formula	space group	method	remark	result	experimental value
orthorhombic SnTeF6	Fdd2, no. 43	r2SCAN	-	enthalpy of formation -2.28 eV per atom	-
KIrO3	Cmcm	r2SCAN	-	largest atomic magnetic moment 0.32 μB; saturation magnetization 0.00 T; magnitude of the spin polarisation P at the Fermi energy 0.0 %; magnetic energy difference ΔE = E_other − E_FM (lowest-energy other order) -10 meV per magnetic atom	-
KNaLuF5	P-1	r2SCAN+rVV10	without LO-TO splitting	highest optical phonon frequency at Γ 485 cm^-1	-
orthorhombic Sr(ClO3)2 (strontium chlorate)	Fdd2, no. 43	r2SCAN	-	optical dielectric constant 2.60	-
6H-lead(II) iodide	P3m1, no. 156	vdW-DF3-opt2	-	enthalpy of formation -0.62 eV per atom	PbI2 (trigonal, P-3m1): formation enthalpy = -175.5 kJ/mol (298 K)
trigonal PtZrSe4	P-3m1, no. 164	HSE06	-	calculated band gap 0.49 eV	-
rhombohedral Li4La7Sb5O24	R3, no. 146	r2SCAN	-	ρ 6.47 g/cm^3; energy relative to the most stable decomposition products 36 meV atom⁻¹; cohesive energy E_c 5.55 eV per atom	-
Cd2SbI	P41212	r2SCAN+rVV10	-	electron effective mass 0.14 m₀	-
gamma-Sr2GeSe4	-	PBEsol	-	ρ 4.74 g/cm^3	density = 4.66 g/cm³ (orthorhombic, calculated from lattice parameters)
cubic RbTlBr2	Fm-3m, no. 225	r2SCAN+rVV10	-	pressure coefficient of the mean refractive index 30.93 10⁻³ per GPa; largest stress-optical coefficient 38.25 per TPa; max. AOFM for longitudinal acoustic waves 63.5 10⁻¹⁵ s³/kg; maximum n⁷p²/(ρv) for Brillouin scattering 374.9 10⁻⁹ m² s/kg	-
BaMg3In2	P6/mmm	r2SCAN	-	energy width of the hyperbolic regime 0.00 eV; C*_ab 4; CIELAB L* 83; a* (+ red, − green) 4; color coordinate b* -1; minimum plasma frequency over polarization directions 4.28 eV	-
Cs2TlAlH6	Fm-3m	HSE06	-	enthalpy of formation -0.14 eV per atom	-